Simulation summary

According to r2SCAN with HSE06 band edges, vanadium at the tungsten position in rubidium lanthanum tungstate (space group C2/m, #12) (Wyckoff 4i, x = 0.3, y = 0, z = 0.07, growth conditions giving the defect its lowest formation energy) has a formation energy (E_F = E_g/2) of 0.83 eV.
According to r2SCAN with HSE06 band edges, Nb on Zr's site in Mg6ZrO8 (space group Fm-3m) (in the growth that favours it most) (remark: The perfect crystal gains by a distortion that a defect or a carrier set off in another calculation, so it is probably unstable at 0 K, and these numbers are for the undistorted form) has a formation energy (E_F = E_g/2) of -1.42 eV.
At the r2SCAN with HSE06 band edges level, the point defect Cl_O in Sc₁₁Nb₃O₂₄ (space group P1, #1) (Wyckoff 1a (0.4, 0.37, 0.58), at the chemical potential limit that most favors the defect) (remark: further charges may be stable) shows a formation energy (E_F = E_g/2) of 0.57 eV.
At the r2SCAN+rVV10 with HSE06 band edges level, the point defect Gd_Hg in HgCd₃Te₄ (space group P4̄3m, #215) (Δμ at the growth limit of lowest defect ΔH_f) (remark: further charges may be stable) shows a formation energy (E_F = E_g/2) of 1.19 eV.
According to r2SCAN with HSE06 band edges, the point defect Cl_O in Zn₃BeO₄ (space group Pmn2₁, #31) (4b lattice site, (x, y, z) = (0.22, 0.68, 0.6), growth limit where this defect forms most easily) (remark: further charges may be stable) has a formation energy (E_F = E_g/2) of 0.17 eV.
According to r2SCAN with HSE06 band edges, Cl on O's site in Ca5ZnO6 (space group C2/m) (site 8j at 0.24 0.34 0.75, in the growth that favours it most) (remark: further charges may be stable) has a formation energy (E_F = E_g/2) of 1.17 eV.
According to r2SCAN with HSE06 band edges, the point defect Mn_Zn in cubic spinel zinc indate (Δμ at the growth limit of lowest defect ΔH_f) (remark: further charges may be stable; Its formation energy is below zero at every Fermi level, so either the crystal takes up this defect in bulk, or a competing phase that would limit it isn't listed) has a formation energy (E_F = E_g/2) of -0.24 eV.
According to r2SCAN with HSE06 band edges, the point defect Mg_In in Sc₂In₄O₉ (space group P3̄c1, #165) (Wyckoff position 4d (1/3, 2/3, 0.31), most favorable growth conditions for the defect) has a formation energy (E_F = E_g/2) of 0.78 eV.
At the r2SCAN with HSE06 band edges level, the point defect Hf_Nb in potassium triniobate (space group Cmcm, #63) (Wyckoff position 4c at (0, 0.76, 0.25), growth conditions giving the defect its lowest formation energy) shows a formation energy (E_F = E_g/2) of 1.30 eV.
At the r2SCAN with HSE06 band edges level, the point defect K_Cd in K₃Cd₂SbO₆ (space group C2/m, #12) (Δμ at the growth limit of lowest defect ΔH_f) (remark: further charges may be stable) shows a formation energy (E_F = E_g/2) of 0.73 eV.
At the r2SCAN+rVV10 with HSE06 band edges level, the point defect Mn_Cu in AgCuCdSiTe₄ (space group I4̄, #82) (Δμ at the growth limit of lowest defect ΔH_f) (remark: further charges may be stable) shows a formation energy (E_F = E_g/2) of 0.70 eV.
At the r2SCAN with HSE06 band edges level, the point defect Al_Ge in yavapaiite-type BaGe(PO₄)₂ (space group C2/m, #12) (Δμ at the growth limit of lowest defect ΔH_f) (remark: further charges may be stable) shows a formation energy (E_F = E_g/2) of -0.70 eV.